Computed values

Zn2SnSiAs4 [I-42m] (biaxial ε∥ = -1.6%, (001) plane) was studied in HISS, where its volume equals 22.6 Å³ per atom.
WNi2Al3 [P4/mmm] was studied in optB88-vdW, where its volume equals 13.1 Å³ per atom.